Relaxed structures from a DFT study of interstitial B at the Si core of the 90° Shockley partial in SiC (F-43m)

They can include metastable forms and reference structures, such as a clean host or a free molecule. Learned potentials proposed many of the starting structures, and made any amorphous part.

The defect in the dipole's cell (BC288Si288, charge +3), relaxed in r2SCAN:
577
Lattice="15.0888 -15.1411 0.0158 16.9147 15.1411 -0.0209 0 0 12.3218" pbc="T T T"
C 8.448 -7.881 0.013
C 13.825 -7.885 0.006
Si 15.608 -7.251 0.007
Si 20.904 -7.242 0.011
C 15.649 -5.362 0.007
C 20.93 -5.375 0.011
Si 22.704 -4.781 0.027
Si 12.107 -4.73 0.003
Si 17.437 -4.728 0.006
C 22.757 -2.899 0.025
C 27.85 -2.921 0.004
C 12.208 -2.831 0.002
C 17.543 -2.841 0.004
Si 14.052 -2.204 0.004
C 14.286 -0.318 0.006
Si 16.096 0.324 -0.004
Si 10.903 0.357 0.025
C 10.982 2.229 0.011
C 16.269 2.211 0.002
C 27.265 2.155 -0.001
Si 18.08 2.847 -0.004
Si 12.782 2.851 0.011
Si 7.557 2.951 0.014
C 12.836 4.724 0.012
C 18.154 4.74 0.001
C 23.549 4.685 0.025
C 7.571 4.791 0.003
Si 25.351 5.325 0
Si 9.34 5.387 0.011
Si 14.616 5.361 0.006
Si 19.955 5.363 0.003
C 9.339 7.235 0.009
C 14.629 7.241 0.007
C 19.981 7.273 -0.002
Si 11.105 7.849 0.026
Si 16.4 7.882 -0.001
Si 21.776 7.905 0.001
C 11.085 9.709 0.05
C 16.369 9.772 -0.008
C 21.775 9.842 -0.012
Si 12.831 10.351 0.005
Si 18.134 10.409 -0.014
Si 23.543 2.755 0.062
Si 24.527 -2.323 0.17
B 7.788 -0.105 0.242
C 25.059 -0.501 0.604
C 26.593 -0.496 1.311
C 13.049 -12.937 1.537
Si 14.802 -12.292 1.54
C 14.735 -10.405 1.543
C 20.013 -10.333 1.541
Si 11.13 -9.812 1.548
Si 16.496 -9.761 1.545
C 11.135 -7.893 1.548
C 16.491 -7.88 1.546
Si 12.934 -7.261 1.548
Si 18.259 -7.239 1.548
C 18.295 -5.362 1.547
C 7.572 -5.282 1.544
Si 9.402 -4.704 1.541
Si 14.782 -4.732 1.549
C 20.154 -2.864 1.542
C 3.85 -2.799 1.534
C 9.484 -2.779 1.531
Si 11.37 -2.185 1.549
Si 16.706 -2.203 1.542
Si 5.622 -2.094 1.543
C 22.173 -0.379 1.489
C 16.934 -0.317 1.529
C 5.188 -0.222 1.518
Si 18.764 0.315 1.5
Si 30.17 0.311 1.496
Si 3.398 0.362 1.526
C 3.231 2.247 1.522
C 13.622 2.208 1.548
C 18.956 2.203 1.529
Si 26.265 2.723 1.547
Si 15.417 2.848 1.542
Si 20.794 2.807 1.532
Si 4.93 2.96 1.53
C 15.486 4.732 1.545
C 20.846 4.716 1.54
C 26.243 4.664 1.534
Si 6.682 5.429 1.533
Si 17.273 5.369 1.54
C 17.294 7.261 1.539
C 22.674 7.263 1.544
Si 13.746 7.864 1.549
Si 19.077 7.895 1.536
C 13.717 9.742 1.547
C 19.056 9.795 1.527
Si 15.466 10.391 1.532
Si 20.835 10.442 1.527
C 15.378 12.279 1.515
Si 17.113 12.929 1.51
C 16.897 14.823 1.494
C 21.773 -7.869 1.551
Si 23.547 -7.285 1.559
Si 7.551 -7.236 1.553
C 12.975 -5.357 1.551
C 23.546 -5.444 1.563
Si 25.296 -4.837 1.627
Si 20.07 -4.744 1.55
C 14.887 -2.839 1.551
Si 21.929 -2.268 1.555
Si 26.969 -2.331 1.551
C 11.671 -0.306 1.563
Si 13.474 0.326 1.551
C 8.386 2.332 1.588
Si 10.168 2.888 1.565
C 10.201 4.748 1.552
Si 22.655 5.329 1.563
Si 11.976 5.361 1.554
C 11.983 7.225 1.561
C 25.268 -2.996 1.714
C 24.383 2.108 1.653
Si 23.922 0.232 1.867
Si 8.067 0.562 2.029
C 29.281 -0.339 2.998
Si 21.342 0.271 3.018
Si 27.399 0.262 2.955
C 18.036 12.299 3.05
Si 14.468 12.914 3.047
C 15.702 -12.923 3.08
Si 17.436 -12.268 3.084
C 12.05 -10.426 3.084
C 17.386 -10.391 3.086
Si 13.829 -9.784 3.083
Si 19.131 -9.732 3.092
C 8.446 -7.884 3.092
C 13.826 -7.889 3.086
C 19.128 -7.872 3.09
Si 10.246 -7.252 3.091
Si 15.608 -7.253 3.086
Si 20.891 -7.255 3.092
C 15.651 -5.365 3.087
C 20.906 -5.406 3.091
C 10.276 -5.326 3.093
Si 22.674 -4.839 3.096
Si 12.099 -4.721 3.096
Si 17.437 -4.73 3.087
Si 6.659 -4.642 3.084
C 22.681 -3.016 3.09
C 27.853 -2.906 3.098
C 12.187 -2.816 3.11
C 17.54 -2.845 3.083
C 6.664 -2.643 3.072
Si 2.871 -2.191 3.069
Si 14.041 -2.2 3.097
Si 19.332 -2.219 3.08
Si 8.617 -2.149 3.083
C 2.606 -0.299 3.064
C 14.272 -0.314 3.103
C 19.546 -0.332 3.058
Si 0.803 0.328 3.057
Si 16.098 0.325 3.081
Si 10.9 0.352 3.114
Si 5.932 0.558 3.056
C 11.007 2.227 3.094
C 16.274 2.211 3.079
C 21.656 2.16 3.095
C 27.241 2.161 3.058
C 5.786 2.399 3.077
Si 18.084 2.843 3.073
Si 29.026 2.815 3.053
Si 12.791 2.855 3.091
Si 7.528 3.029 3.092
C 12.84 4.728 3.093
C 18.155 4.737 3.077
C 23.545 4.683 3.124
C 7.562 4.846 3.087
Si 25.351 5.322 3.081
Si 9.341 5.406 3.087
Si 14.618 5.362 3.086
Si 19.956 5.359 3.08
C 14.63 7.241 3.086
C 9.34 7.251 3.089
C 19.981 7.269 3.076
Si 11.111 7.847 3.106
Si 16.399 7.882 3.079
Si 21.775 7.905 3.08
C 11.095 9.696 3.13
C 16.367 9.77 3.072
C 21.773 9.839 3.067
Si 12.831 10.356 3.093
Si 18.13 10.407 3.065
C 9.164 -0.316 3.162
Si 23.531 2.756 3.182
Si 24.362 -2.346 3.267
C 23.847 -0.513 3.729
C 22.308 -0.499 4.403
C 26.736 -0.383 4.541
Si 8.321 0.528 4.532
C 13.032 -12.941 4.615
Si 14.793 -12.297 4.618
C 14.73 -10.41 4.624
C 20.017 -10.34 4.642
Si 11.149 -9.791 4.627
Si 16.492 -9.764 4.626
C 11.146 -7.884 4.627
C 16.489 -7.883 4.628
C 21.772 -7.857 4.638
Si 12.94 -7.258 4.626
Si 23.548 -7.273 4.646
Si 7.545 -7.243 4.631
Si 18.255 -7.242 4.63
C 12.982 -5.359 4.628
C 18.291 -5.369 4.629
C 23.548 -5.425 4.649
C 7.556 -5.301 4.625
Si 20.065 -4.757 4.629
Si 9.377 -4.694 4.641
Si 14.786 -4.733 4.628
C 20.141 -2.888 4.623
C 3.825 -2.815 4.605
C 14.894 -2.842 4.629
Si 21.913 -2.325 4.612
Si 26.964 -2.274 4.628
Si 16.708 -2.203 4.624
Si 5.594 -2.146 4.597
C 5.235 -0.252 4.587
C 16.928 -0.317 4.62
Si 18.741 0.318 4.602
Si 30.142 0.308 4.559
Si 3.425 0.358 4.593
C 3.239 2.242 4.611
C 13.633 2.217 4.631
C 18.942 2.207 4.617
C 8.418 2.341 4.61
Si 15.425 2.849 4.622
Si 20.773 2.82 4.619
Si 26.336 2.803 4.632
Si 4.942 2.946 4.625
Si 10.206 2.924 4.623
C 15.49 4.734 4.625
C 20.837 4.722 4.624
C 26.278 4.709 4.617
C 10.209 4.773 4.624
Si 22.646 5.337 4.645
Si 6.679 5.441 4.626
Si 11.987 5.376 4.635
Si 17.275 5.367 4.619
C 11.987 7.234 4.643
C 17.292 7.258 4.618
C 22.666 7.26 4.625
Si 13.751 7.867 4.628
Si 19.073 7.887 4.616
C 13.721 9.739 4.626
C 19.046 9.787 4.606
Si 15.466 10.394 4.611
Si 20.822 10.424 4.604
C 15.375 12.284 4.594
Si 17.11 12.93 4.587
C 16.881 14.822 4.566
Si 25.306 -4.824 4.685
C 25.283 -2.975 4.739
C 9.417 -2.764 4.661
Si 11.322 -2.168 4.665
C 11.61 -0.278 4.706
Si 13.454 0.337 4.659
C 24.555 2.141 4.738
Si 24.989 0.258 4.951
C 7.767 -0.298 6.048
Si 21.516 0.262 6.046
C 6.528 -2.807 6.149
Si 2.877 -2.203 6.149
Si 8.327 -2.175 6.125
C 2.63 -0.308 6.137
C 19.636 -0.334 6.101
C 29.361 -0.342 6.116
Si 0.797 0.327 6.133
Si 27.564 0.261 6.075
Si 6.016 0.392 6.127
C 21.687 2.16 6.136
C 5.859 2.274 6.14
Si 29.036 2.825 6.147
Si 7.565 2.975 6.15
C 21.735 9.79 6.148
Si 18.13 10.407 6.145
C 18.038 12.301 6.132
Si 14.474 12.905 6.136
C 15.701 -12.925 6.159
Si 17.435 -12.269 6.158
C 12.053 -10.422 6.167
C 17.387 -10.39 6.167
Si 13.831 -9.782 6.166
Si 19.132 -9.723 6.171
C 8.445 -7.885 6.172
C 13.827 -7.889 6.166
C 19.135 -7.859 6.174
Si 10.246 -7.258 6.167
Si 15.609 -7.253 6.167
Si 20.903 -7.236 6.177
C 15.653 -5.365 6.167
C 20.93 -5.372 6.176
C 10.282 -5.341 6.162
Si 22.705 -4.78 6.188
Si 6.603 -4.711 6.161
Si 12.103 -4.731 6.167
Si 17.439 -4.728 6.167
C 22.758 -2.898 6.186
C 27.851 -2.919 6.165
C 12.204 -2.833 6.172
C 17.548 -2.842 6.162
Si 14.049 -2.205 6.169
Si 19.346 -2.216 6.155
C 14.29 -0.319 6.176
Si 16.1 0.325 6.159
C 16.273 2.211 6.164
C 27.264 2.155 6.161
C 11.062 2.341 6.172
Si 18.08 2.845 6.157
Si 23.542 2.754 6.223
Si 12.827 2.9 6.169
C 18.151 4.735 6.162
C 23.547 4.682 6.185
C 7.568 4.811 6.152
C 12.862 4.761 6.174
Si 25.35 5.323 6.16
Si 9.342 5.404 6.163
Si 14.631 5.379 6.167
Si 19.949 5.354 6.163
C 9.34 7.247 6.167
C 14.637 7.254 6.168
C 19.968 7.255 6.159
Si 11.108 7.857 6.185
Si 16.403 7.887 6.159
Si 21.756 7.881 6.161
C 11.086 9.715 6.21
C 16.368 9.775 6.152
Si 12.832 10.355 6.165
Si 24.528 -2.323 6.331
Si 10.909 0.499 6.291
C 25.059 -0.5 6.765
Si 8.764 0.532 7.36
C 26.592 -0.496 7.472
C 9.411 -2.731 7.637
C 22.173 -0.379 7.649
C 13.048 -12.938 7.699
Si 14.801 -12.293 7.7
C 14.734 -10.407 7.705
C 20.025 -10.36 7.703
Si 11.13 -9.816 7.708
Si 16.494 -9.761 7.705
C 11.137 -7.901 7.704
C 16.491 -7.88 7.707
C 21.774 -7.876 7.715
Si 12.936 -7.267 7.705
Si 23.547 -7.286 7.721
Si 7.547 -7.244 7.713
Si 18.257 -7.237 7.711
C 12.981 -5.367 7.704
C 18.295 -5.361 7.709
C 23.545 -5.444 7.725
C 7.556 -5.302 7.699
Si 9.377 -4.684 7.676
Si 14.786 -4.737 7.706
Si 20.071 -4.743 7.714
C 20.154 -2.863 7.705
C 3.824 -2.819 7.7
C 14.898 -2.845 7.704
Si 21.93 -2.268 7.716
Si 26.969 -2.331 7.713
Si 5.6 -2.183 7.697
Si 11.345 -2.177 7.692
Si 16.714 -2.203 7.7
C 5.289 -0.283 7.685
C 16.949 -0.318 7.685
Si 13.501 0.329 7.726
Si 18.771 0.314 7.658
Si 30.168 0.31 7.658
Si 3.409 0.36 7.674
C 3.251 2.239 7.682
C 13.634 2.215 7.712
C 18.958 2.202 7.691
C 8.442 2.337 7.653
Si 26.264 2.722 7.708
Si 20.795 2.806 7.694
Si 4.963 2.928 7.653
Si 15.426 2.851 7.706
Si 10.2 2.964 7.697
C 15.49 4.735 7.707
C 20.845 4.711 7.702
C 26.242 4.663 7.695
C 10.215 4.8 7.712
Si 22.653 5.324 7.724
Si 6.689 5.419 7.692
Si 11.992 5.387 7.712
Si 17.275 5.368 7.702
C 11.99 7.243 7.722
C 17.291 7.259 7.7
C 22.669 7.253 7.705
Si 13.752 7.874 7.71
Si 19.071 7.887 7.697
C 13.719 9.748 7.709
C 19.043 9.786 7.69
Si 15.468 10.394 7.694
Si 20.819 10.417 7.686
C 15.379 12.28 7.678
Si 17.114 12.929 7.672
C 16.896 14.822 7.655
Si 25.296 -4.836 7.789
C 11.709 -0.307 7.754
C 24.382 2.107 7.814
C 25.267 -2.996 7.876
Si 23.922 0.232 8.028
C 8.857 -0.26 9.078
Si 27.397 0.262 9.116
C 15.708 -12.923 9.238
Si 17.441 -12.265 9.237
C 12.049 -10.427 9.245
C 17.388 -10.392 9.244
Si 13.828 -9.784 9.244
Si 19.134 -9.739 9.243
C 13.826 -7.891 9.246
C 19.129 -7.877 9.248
Si 10.246 -7.255 9.238
Si 15.607 -7.254 9.247
C 15.651 -5.366 9.247
C 10.278 -5.329 9.222
Si 6.652 -4.663 9.24
Si 12.104 -4.731 9.238
Si 17.437 -4.729 9.248
C 12.201 -2.833 9.233
C 17.542 -2.844 9.244
C 6.646 -2.69 9.228
Si 2.875 -2.201 9.234
Si 14.056 -2.204 9.241
Si 19.333 -2.217 9.242
Si 8.557 -2.147 9.196
C 2.62 -0.303 9.213
C 19.549 -0.33 9.22
C 29.279 -0.339 9.159
Si 0.801 0.329 9.212
Si 16.123 0.323 9.238
Si 21.344 0.271 9.18
Si 5.786 0.528 9.205
C 10.992 2.244 9.241
C 16.279 2.211 9.243
C 27.24 2.16 9.22
C 5.837 2.325 9.218
Si 18.087 2.843 9.236
Si 29.025 2.815 9.214
Si 12.793 2.86 9.247
Si 7.586 2.952 9.196
C 18.156 4.736 9.24
C 7.571 4.792 9.229
Si 25.351 5.321 9.243
Si 9.34 5.404 9.249
Si 14.62 5.364 9.247
Si 19.956 5.357 9.241
C 14.63 7.243 9.248
C 19.978 7.266 9.237
Si 16.4 7.882 9.241
Si 21.772 7.898 9.24
C 16.367 9.771 9.235
C 21.767 9.828 9.227
Si 18.13 10.405 9.229
C 18.038 12.299 9.217
Si 14.467 12.914 9.21
C 8.446 -7.885 9.253
Si 20.894 -7.263 9.254
C 20.906 -5.412 9.254
Si 22.673 -4.842 9.259
C 22.68 -3.018 9.253
C 27.853 -2.907 9.26
C 14.32 -0.319 9.253
Si 10.893 0.374 9.259
C 21.657 2.16 9.257
Si 23.531 2.756 9.344
C 12.839 4.732 9.252
C 23.545 4.683 9.286
C 9.336 7.248 9.254
Si 11.109 7.847 9.269
C 11.093 9.696 9.293
Si 12.831 10.356 9.255
Si 24.361 -2.347 9.429
C 23.847 -0.514 9.891
C 22.308 -0.5 10.566
C 9.473 -2.794 10.735
C 26.735 -0.383 10.703
C 5.261 -0.253 10.739
Si 30.14 0.308 10.717
Si 8.474 0.55 10.661
C 16.88 14.823 10.72
C 13.033 -12.941 10.774
Si 14.793 -12.295 10.777
C 14.73 -10.408 10.784
C 20.024 -10.348 10.785
Si 11.148 -9.79 10.787
Si 16.492 -9.763 10.785
C 11.144 -7.881 10.783
C 16.487 -7.882 10.787
C 21.778 -7.879 10.796
Si 12.939 -7.257 10.785
Si 23.548 -7.28 10.81
Si 7.549 -7.24 10.794
Si 18.255 -7.242 10.787
C 12.981 -5.359 10.783
C 18.29 -5.369 10.789
C 23.547 -5.43 10.812
C 7.569 -5.29 10.783
Si 20.064 -4.758 10.79
Si 25.305 -4.827 10.848
Si 9.399 -4.713 10.765
Si 14.785 -4.733 10.786
C 20.14 -2.888 10.785
C 3.85 -2.804 10.776
C 14.895 -2.843 10.785
Si 21.912 -2.325 10.774
Si 26.963 -2.275 10.79
Si 11.367 -2.192 10.774
Si 16.71 -2.202 10.784
Si 5.628 -2.139 10.754
C 11.664 -0.306 10.789
C 16.937 -0.316 10.784
Si 13.483 0.325 10.78
Si 18.746 0.319 10.766
Si 3.392 0.368 10.751
C 3.248 2.246 10.761
C 13.619 2.209 10.788
C 18.945 2.209 10.78
C 8.404 2.345 10.765
Si 15.419 2.847 10.784
Si 20.775 2.822 10.782
Si 26.336 2.803 10.793
Si 4.954 2.948 10.78
Si 10.19 2.917 10.788
C 15.486 4.732 10.786
C 20.839 4.725 10.786
C 26.278 4.709 10.778
C 10.206 4.763 10.789
Si 22.648 5.34 10.807
Si 6.695 5.411 10.778
Si 11.982 5.368 10.796
Si 17.275 5.367 10.781
C 11.985 7.228 10.805
C 17.294 7.259 10.78
C 22.67 7.267 10.786
Si 13.749 7.863 10.79
Si 19.077 7.892 10.777
C 13.72 9.736 10.788
C 19.055 9.792 10.769
Si 15.465 10.393 10.773
Si 20.834 10.433 10.765
C 15.375 12.283 10.756
Si 17.11 12.93 10.751
C 25.282 -2.977 10.901
C 24.555 2.141 10.899
Si 24.989 0.258 11.112
C 9.175 -0.288 12.088
Si 21.516 0.262 12.209
Si 27.565 0.261 12.236
C 15.701 -12.923 12.314
Si 17.435 -12.265 12.322
C 12.053 -10.418 12.328
C 17.388 -10.387 12.323
Si 13.831 -9.779 12.327
Si 19.133 -9.721 12.325
C 19.135 -7.858 12.326
Si 10.249 -7.256 12.326
C 10.285 -5.338 12.318
Si 6.662 -4.658 12.325
C 6.654 -2.642 12.311
Si 2.885 -2.194 12.313
Si 8.619 -2.225 12.294
Si 19.343 -2.215 12.317
C 2.618 -0.301 12.291
C 19.634 -0.334 12.265
C 29.361 -0.343 12.275
Si 0.791 0.33 12.288
Si 5.933 0.493 12.297
C 21.688 2.161 12.298
C 5.822 2.334 12.313
Si 29.037 2.827 12.308
C 18.044 12.303 12.293
Si 14.472 12.904 12.297
